First-principles data

1. barium palladium aluminum oxide (BaPdAl2O5) (No. 14): DFT (r2SCAN) total magnetic moment per atom 0.0 μB/atom
2. TiTaReAu intermetallic (No. 129): DFT (PBEsol) total magnetic moment per atom 0.0 μB/atom
3. RbTlFeCrVO5(PO4) (No. 62): r²SCAN+U (remark: the magnetic order is undecided) total magnetic moment per atom 0.1 μB/atom
4. TiTa2VCr5 (P-3m1): DFT (r2SCAN) total magnetic moment per atom 0.0 μB/atom
5. Zr2SiN4 (No. 51): DFT (r2SCAN) total magnetic moment per atom 0.0 μB/atom
6. yttrium magnesium phosphide (YMg3P3) (No. 162): r²SCAN+rVV10 total magnetic moment per atom 0.0 μB/atom
7. CaPd3 (P63/mmc): DFT (r2SCAN) total magnetic moment per atom 0.0 μB/atom
8. titanium tetrafluoride (TiF4) (No. 43): r²SCAN+rVV10 total magnetic moment per atom 0.0 μB/atom
9. Ca3TbAlTi3O12 (No. 7): hybrid DFT (HSE06) (remark: 4f moments left out) total magnetic moment per atom 0.0 μB/atom
10. Fr2RaSrBi2 intermetallic (No. 26): r²SCAN+rVV10 total magnetic moment per atom 0.0 μB/atom
11. barium tin niobium nitride (BaSnNbN3) (No. 33): r²SCAN+rVV10 total magnetic moment per atom 0.0 μB/atom
12. Ag2InAlO4 (P-3m1): r²SCANh total magnetic moment per atom 0.0 μB/atom